When the (001) facet of Yb-Au-In compound YbAuIn2 (Cmcm) (11.3 Å thick) is calculated with HSE (remark: doubtful: it includes the strain energy of another functional's geometry), the surface energy σ is 0.96 J/m².
When the (100) facet of Al4GaPSb4 (Imm2) (6.4 Å thick) is calculated with r²SCAN+SOC (remark: doubtful: it includes the strain energy of another functional's geometry), the surface energy σ is 0.68 J/m².
When the (110) surface of WCr (Pm-3m) (4.2 Å film) is calculated with LDA (remark: doubtful: it includes the strain energy of another functional's geometry), the surface energy σ is 3.43 J/m².
When the (001) surface of LuBiO4 (P21/c) (7.6 Å film) is calculated with GGA-PBEsol, the surface energy σ is 1.16 J/m².
We ran GGA-PBEsol on the (100) surface of LaFe2AlO6 (Imm2) (5.6 Å film) (remark: doubtful) and found that its surface energy σ is 0.93 J/m².
We ran r²SCAN on the (100) facet of K5AuI4 (potassium gold iodide) (I4/mmm) (9.8 Å thick) and found that its surface energy σ is 0.21 J/m².
When the (001) facet of calcium iridate (CaIrO3) (Pnma) (5.3 Å thick) is calculated with SevenNet-l3i5 (machine-learned potential), the surface energy σ is 1.07 J/m².
When the (010) facet of barium zinc oxide (BaZnO2) (Pna2_1) (3.7 Å thick) is calculated with r²SCAN+D3(BJ), the surface energy σ is 0.62 J/m².
When the (010) surface of GaAlNSb (Cc) (7.5 Å film) is calculated with r²SCAN, the surface energy σ is 0.64 J/m².
We ran PET-OMat-S (machine-learned potential) on the (100) facet of LaRuNiAs2 (lanthanum ruthenium nickel arsenide) (P4/nmm) (8.5 Å thick) and found that its surface energy σ is 1.14 J/m².
We ran PET-OMat-S (machine-learned potential) on the (010) facet of Ag2S3 (silver sulfide) (Fdd2) (12.3 Å thick) and found that its surface energy σ is 0.13 J/m².
We ran GGA-PBEsol on the (010) facet of NdSBr (P2_1/c) (10.5 Å thick) and found that its surface energy σ is 0.76 J/m².
We ran HSE on the (10-10) facet of caesium hexachloroplumbate(IV) (Cs2PbCl6) (P-3m1) (18.9 Å thick) and found that its surface energy σ is 0.09 J/m².
We ran HSE12s on the (10-10) facet of ruthenium monoboride (RuB) (P6_3/mmc) (12.3 Å thick) (remark: doubtful: it includes the strain energy of another functional's geometry) and found that its surface energy σ is 2.43 J/m².
When the (100) facet of V-Ir compound V5Ir (Cmmm) (4.3 Å thick) is calculated with r²SCAN, the surface energy σ is 2.93 J/m².
When the (110) facet of Pd8Zn2Sb (palladium zinc antimonide) (C2/m) (11.6 Å thick) is calculated with PET-OMat-S (machine-learned potential), the surface energy σ is 1.34 J/m².
We ran PET-OMat-S (machine-learned potential) on the (100) facet of Sc3AsTe (P2_1/m) (6.4 Å thick) and found that its surface energy σ is 0.74 J/m².
When the (110) facet of Ti2HfC2N (I4mm) (4.4 Å thick) is calculated with r²SCAN+SOC, the surface energy σ is 1.72 J/m².
We ran GGA-PBEsol on the (11-20) facet of CsRbAuCl (cesium rubidium gold chloride) (R3m) (9.6 Å thick) and found that its surface energy σ is 0.19 J/m².
We ran r²SCAN+SOC on the (010) facet of Zr2AlSi2 (zirconium aluminum silicide) (C2/c) (5.2 Å thick) (remark: doubtful: it includes the strain energy of another functional's geometry) and found that its surface energy σ is 1.76 J/m².
Experiment gives Ni (Fm-3m) a mean surface energy of 2.28 J/m² (solid-vapor surface). We ran EAM (force field) on the (0001) facet of nickel (Ni) (R-3m) (12.0 Å thick) and found that its surface energy σ is 1.43 J/m².
When the (100) facet of BeCd3S4 (beryllium cadmium sulfide) (I-42m) (14.0 Å thick) is calculated with LDA (remark: doubtful: it includes the strain energy of another functional's geometry), the surface energy σ is 1.34 J/m².
We ran PET-MAD-S 1.6 (machine-learned potential) on the (11-20) facet of PbZr2C MAX phase (6.7 Å thick) and found that its surface energy σ is 1.93 J/m².
We ran HSE on the (110) facet of Al2PAs (I-42d) (9.8 Å thick) and found that its surface energy σ is 0.90 J/m².
When the (10-10) facet of La-Rh-Pt-Sn compound La3Rh2PtSn3 (P-62m) (12.9 Å thick) is calculated with vdW-DF2 (remark: doubtful: it includes the strain energy of another functional's geometry), the surface energy σ is 0.81 J/m².
We ran r²SCAN+SOC on the (100) facet of Ga3NAsSb (Imm2) (3.7 Å thick) (remark: doubtful: it includes the strain energy of another functional's geometry) and found that its surface energy σ is 0.39 J/m².
We ran GGA-PBEsol on the (110) surface of Rb4KI5 (I4/mmm) (14.5 Å film) and found that its surface energy σ is 0.09 J/m².
We ran r²SCAN+rVV10 on the (100) facet of Ir-Ni compound Ir3Ni7 (C2/m) (12.6 Å thick) (remark: doubtful: it includes the strain energy of another functional's geometry) and found that its surface energy σ is 3.29 J/m².
When the (100) facet of V-Mn-Pd compound V2MnPd8 (C2/m) (13.2 Å thick) is calculated with SevenNet-l3i5 (machine-learned potential), the surface energy σ is 1.61 J/m².
We ran LDA on the (100) facet of Sr-Mg-Hf-Pt compound SrMgHfPt2 (I-4m2) (8.7 Å thick) (remark: doubtful: it includes the strain energy of another functional's geometry) and found that its surface energy σ is 1.31 J/m².
We ran PET-MAD-S 1.6 (machine-learned potential) on the (100) facet of V-Mo compound V10Mo (C2/m) (15.9 Å thick) and found that its surface energy σ is 2.92 J/m².
We ran rMS-RPBEl on the (110) facet of Li-Mg-In compound Li2MgIn (Fm-3m) (11.7 Å thick) (remark: doubtful: it includes the strain energy of another functional's geometry) and found that its surface energy σ is 0.67 J/m².